First-principles data

At the CCSD(T)//ωB97X-D3(BJ) level, the gas-phase oxidative addition Ru(CH2CHCHCH2)(CO)2 + CH4 → RuH(CH2CHCHCH2)(CH3)(CO)2 (remark: the same calculation in ωB97M-V missed its lab check on activation energies; its basis overbinds saddles with such heavy atoms, so the barrier is probably too low) shows a 298 K enthalpy of the transition structure for elementary step 2 of 2 on the singlet PES relative to infinitely separated reactants of 49.0 kJ/mol.
At the PBE0-D3(BJ)//ωB97X-D3(BJ) level, the gas-phase ligand exchange Rh(CH2CHCH2)(CO)2 + GeH4 → RhH(CO)2 + GeH3CH2CHCH2 (remark: not checked against measurements) shows a 298 K enthalpy of the transition structure for elementary step 1 of 2 on the singlet PES relative to infinitely separated reactants of 3.6 kJ/mol.
According to PW6B95-D3(BJ)//ωB97X-D3(BJ), the gas-phase protolysis WHCp2F + HF → WCp2F2 + H2 (remark: the same calculation in ωB97M-V missed its lab check on activation energies; DFT didn't confirm the whole path; part of the path wasn't followed, so the barrier may be higher) has an enthalpy barrier at 298 K for the singlet channel relative to the free reactants of 133.6 kJ/mol.
At the PBE0-D3(BJ)//ωB97X-D3(BJ) level, the gas-phase ligand exchange Ir(hfac)(CO)2 + BH3 → IrH(CO)2 + BH2OC(CF3)(CHC(CF3)(O)) (hfac: hexafluoroacetylacetonate) (remark: not checked against measurements) shows a 298 K enthalpy of the transition structure for elementary step 1 of 2 on the singlet PES relative to infinitely separated reactants of -0.7 kJ/mol.
According to ωB97M-V//ωB97X-D3(BJ), the gas-phase ligand exchange Pt(CH2CHCH2)2 + Si2H6 → PtH(CH2CHCH2) + CH2CHCH2SiH2SiH3 (remark: not checked against measurements; a lower saddle may exist) has a 298 K enthalpy of the transition structure for elementary step 2 of 2 on the singlet PES relative to infinitely separated reactants of 53.2 kJ/mol.
At the PBE0-D3(BJ)//ωB97X-D3(BJ) level, the gas-phase insertion CoCl2 + SiF2 → Co(SiClF2)Cl (remark: the same calculation in ωB97M-V missed its lab check on activation energies) shows a transition-state enthalpy (298 K, quartet, step 2 of 2) relative to infinitely separated reactants of -100.0 kJ/mol.
According to PBE0-D3(BJ)//ωB97X-D3(BJ), the gas-phase ligand exchange Ir(CH2CHCHCH2)Cp + AlCl3 → Ir(CH2CHCHCH2)Cl + AlCpCl2 (remark: not checked against measurements) has a 298 K enthalpy of the transition structure for elementary step 1 of 2 on the singlet PES relative to infinitely separated reactants of 11.9 kJ/mol.
At the PW6B95-D3(BJ)//ωB97X-D3(BJ) level, gas-phase ligand exchange between RhHCl₂ and SiH₄ to form RhH₂Cl and SiH₃Cl (remark: not checked against measurements; DFT didn't confirm the whole path; the saddle lies below the separated products; part of the path wasn't followed, so the barrier may be higher) shows an enthalpy barrier at 298 K for the singlet channel relative to the free reactants of -95.9 kJ/mol.
At the r2SCAN-D4//ωB97X-D3(BJ) level, the gas-phase ligand exchange Ru(CH3)Cp(CO)2 + GeH4 → RuHCp(CO)2 + GeH3CH3 (remark: not checked against measurements; part of the path wasn't followed, so the barrier may be higher; a far lower saddle may exist) shows a 298 K enthalpy of the transition structure for elementary step 2 of 2 on the singlet PES relative to infinitely separated reactants of 167.1 kJ/mol.
At the PW6B95-D3(BJ)//ωB97X-D3(BJ) level, gas-phase ligand exchange between WO₂(C₂H₅)Cl and Zn(C₂H₅)₂ to form WO₂(C₂H₅)₂ and Zn(C₂H₅)Cl (remark: not checked against measurements; DFT didn't confirm the whole path; the saddle lies below the separated products; part of the path wasn't followed, so the barrier may be higher) shows an enthalpy barrier at 298 K for the singlet channel relative to the free reactants of -49.7 kJ/mol.
At the r2SCAN-D4//ωB97X-D3(BJ) level, gas-phase ligand exchange between WO(CH₃)₂F₂ and Al(CH₃)₃ to form WO(CH₃)₃F and Al(CH₃)₂F (remark: not checked against measurements) shows a 298 K enthalpy of the transition structure for elementary step 2 of 2 on the singlet PES relative to infinitely separated reactants of -61.1 kJ/mol.
According to ωB97M-V//ωB97X-D3(BJ), the gas-phase ligand exchange Ru(acac)2(CO)2 + Al(CH3)2Cl → Ru(acac)Cl(CO)2 + Al(acac)(CH3)2 (acac: acetylacetonate) (remark: not checked against measurements) has a 298 K enthalpy of the transition structure for elementary step 2 of 2 on the singlet PES relative to infinitely separated reactants of -85.1 kJ/mol.
At the ωB97M-V//ωB97X-D3(BJ) level, the gas-phase ligand exchange Ir(EtCp)(CO)2 + Al(CH3)3 → Ir(CH3)(CO)2 + Al(EtCp)(CH3)2 (remark: not checked against measurements) shows a 298 K enthalpy of the transition structure for elementary step 1 of 2 on the singlet PES relative to infinitely separated reactants of 106.9 kJ/mol.
At the ωB97M-V//ωB97X-D3(BJ) level, the gas-phase silylation Ir(hfac)(CO)2 + SiH4 → Ir(SiH3)(CO)2 + Hhfac (Hhfac: hexafluoroacetylacetone (enol), hfac: hexafluoroacetylacetonate) (remark: not checked against measurements) shows a 298 K enthalpy of the transition structure for elementary step 2 of 2 on the singlet PES relative to infinitely separated reactants of 76.9 kJ/mol.
At the PBE0-D3(BJ)//ωB97X-D3(BJ) level, gas-phase ligand exchange between MoO₂I₂ and BCl₃ to form MoO₂ClI and BCl₂I (remark: not checked against measurements; a lower saddle may exist) shows a 298 K enthalpy of the transition structure for elementary step 2 of 2 on the singlet PES relative to infinitely separated reactants of 57.5 kJ/mol.
According to ωB97M-V//ωB97X-D3(BJ), gas-phase ligand exchange between Co(CH₂CHCH₂)(CO)₃ and Al(C₂H₅)₃ to form Co(C₂H₅)(CO)₃ and Al(CH₂CHCH₂)(C₂H₅)₂ (remark: not checked against measurements; a lower saddle may exist) has a 298 K enthalpy of the transition structure for elementary step 1 of 2 on the singlet PES relative to infinitely separated reactants of 51.2 kJ/mol.
At the PBE0-D3(BJ)//ωB97X-D3(BJ) level, gas-phase ligand exchange between RuOF₄ and AlI₃ to form RuOF₃I and AlFI₂ (remark: not checked against measurements) shows a 298 K enthalpy of the transition structure for elementary step 2 of 2 on the singlet PES relative to infinitely separated reactants of -109.5 kJ/mol.
According to PW6B95-D3(BJ)//ωB97X-D3(BJ), the gas-phase ligand exchange Co(Me-amd)2 + Al(CH3)3 → Co(Me-amd)(CH3) + Al(Me-amd)(CH3)2 (Me-amd: N,N'-dimethylacetamidinate) (remark: not checked against measurements) has a transition-state enthalpy (298 K, quartet, step 2 of 2) relative to infinitely separated reactants of -78.6 kJ/mol.
According to ωB97M-V//ωB97X-D3(BJ), the gas-phase protolysis Ir(hfac)(CO)2 + N2H4 → Ir(NH2NH)(CO)2 + Hhfac (Hhfac: hexafluoroacetylacetone (enol), hfac: hexafluoroacetylacetonate) (remark: this method missed its lab check on activation energies) has a 298 K enthalpy of the transition structure for elementary step 2 of 2 on the singlet PES relative to infinitely separated reactants of 25.4 kJ/mol.
At the r2SCAN-D4//ωB97X-D3(BJ) level, the reaction of Co(acac)2 with SiCl₄ in the gas phase to give Co(acac)Cl and SiCl₃OC(CH₃)(CHC(CH₃)(O)) (acac: acetylacetonate) (remark: not checked against measurements) shows a transition-state enthalpy (298 K, quartet, step 2 of 2) relative to infinitely separated reactants of 10.2 kJ/mol.
According to ωB97M-V//ωB97X-D3(BJ), the gas-phase ligand exchange PtH(CH3)(cod) + SiH4 → PtH2(cod) + SiH3CH3 (cod: 1,5-cyclooctadiene) (remark: not checked against measurements) has a 298 K enthalpy of the transition structure for elementary step 1 of 2 on the singlet PES relative to infinitely separated reactants of 39.7 kJ/mol.
At the PBE0-D3(BJ)//ωB97X-D3(BJ) level, the gas-phase ligand exchange Ta(N(CH₃)₂)5 + SiH₂Cl₂ → Ta(N(CH₃)₂)4Cl + SiH₂ClN(CH₃)₂ (remark: not checked against measurements) shows a 298 K enthalpy of the transition structure for elementary step 2 of 2 on the singlet PES relative to infinitely separated reactants of -17.3 kJ/mol.